| crystal | system | functional | remark | bond dissociation energy at 0 K [eV] |
|---|---|---|---|---|
| gas-phase dissociation ZrF4(NMe3) → ZrF4 + NMe3 | - | PBE0-D3(BJ)//ωB97X-D3(BJ) | not checked against measurements | 1.08 |
| gas-phase dissociation AlMe(NEt2) → AlMe + NEt2 | - | r2SCAN-D4//ωB97X-D3(BJ) | not checked against measurements | 2.44 |
| the gas-phase dissociation CH2SH → CH2 + SH | parent molecule: sulfanylmethyl radical | B2GP-PLYP-D3(BJ)//ωB97X-D3(BJ) | not checked against measurements | 3.75 |
| removal of one bromine atom from an isolated BH2Br molecule to leave BH2 | - | CCSD(T)//ωB97X-D3(BJ) | not checked against measurements | 4.52 |
| the gas-phase dissociation ZrCp2Cl2 → ZrCpCl2 + Cp | - | PBE0-D3(BJ)//ωB97X-D3(BJ) | not checked against measurements | 3.67 |
| dissociation of gaseous Co(O2CH) into Co and O2CH | - | B2GP-PLYP-D3(BJ)//ωB97X-D3(BJ) | not checked against measurements; spin-contaminated; an electronic state is unsure | 3.52 |
| removal of one bromine atom from an isolated ZrClBr3 molecule to leave ZrClBr2 | - | CCSD(T)//ωB97X-D3(BJ) | not checked against measurements | 4.19 |
| removal of one bromine atom from an isolated YOBr molecule to leave YO | - | B2GP-PLYP-D3(BJ)//ωB97X-D3(BJ) | not checked against measurements | 4.12 |
| bond scission in a free SeH(NCO) molecule to form SeH and NCO | - | PBE0-D3(BJ)//ωB97X-D3(BJ) | not checked against measurements | 2.52 |
| gas-phase dissociation i-C3F7I → CF3CFI + CF3 | parent molecule: heptafluoro-2-iodopropane | ωB97M-V//ωB97X-D3(BJ) | not checked against measurements | 3.81 |
| the gas-phase dissociation GeCl4(NHMe2) → GeCl3(NHMe2) + Cl | - | r2SCAN-D4//ωB97X-D3(BJ) | not checked against measurements | 3.17 |
| removal of one bromine atom from an isolated CF2ClBr molecule to leave CF2Cl | - | r2SCAN-D4//ωB97X-D3(BJ) | not checked against measurements | 2.66 |
| gas-phase dissociation Zr(CH2SiMe3)Cl3 → ZrCl3 + CH2SiMe3 | - | ωB97M-V//ωB97X-D3(BJ) | not checked against measurements | 3.17 |
| bond scission in a free Mo(CO)5(N2) molecule to form Mo(CO)4(N2) and CO | - | r2SCAN-D4//ωB97X-D3(BJ) | not checked against measurements | 1.71 |
| gas-phase dissociation RhCp(CO)(CNMe) → Rh(CO)(CNMe) + Cp | CNMe: methyl isocyanide | ωB97M-V//ωB97X-D3(BJ) | not checked against measurements | 3.38 |
| removal of one chlorine atom from an isolated IrClBr3 molecule to leave IrBr3 | - | CCSD(T)//ωB97X-D3(BJ) | not checked against measurements; a ground state's spin is unsure | 2.20 |
| gas-phase dissociation AuMe2(PMe3) → AuMe2 + PMe3 | - | B2GP-PLYP-D3(BJ)//ωB97X-D3(BJ) | not checked against measurements | 1.22 |
| the gas-phase dissociation Zr(NHMe)(OMe)3 → Zr(NHMe)(OMe)2 + OCH3 | - | ωB97M-V//ωB97X-D3(BJ) | not checked against measurements | 4.81 |
| gas-phase dissociation Ta(NtBu)(NEtMe)3 → Ta(NEtMe)3 + NtBu | - | B2GP-PLYP-D3(BJ)//ωB97X-D3(BJ) | not checked against measurements | 6.50 |
| gas-phase dissociation Hf(NMe2)2(OH)2 → Hf(NMe2)(OH)2 + NMe2 | - | ωB97M-V//ωB97X-D3(BJ) | not checked against measurements | 3.98 |
| the gas-phase dissociation GeF(OH) → Ge(OH) + F | - | ωB97M-V//ωB97X-D3(BJ) | not checked against measurements | 5.67 |
| gas-phase dissociation ZrCpMe2 → ZrCpMe + CH3 | - | CCSD(T)//ωB97X-D3(BJ) | not checked against measurements | 2.98 |
| gas-phase dissociation AlH(OtBu) → Al(OtBu) + H | - | B2GP-PLYP-D3(BJ)//ωB97X-D3(BJ) | not checked against measurements | 1.40 |
| dissociation of gaseous (CF3)2C=CH2 into CF3C(CF2)CH2 and F | parent molecule: hexafluoroisobutene | B2GP-PLYP-D3(BJ)//ωB97X-D3(BJ) | not checked against measurements | 4.82 |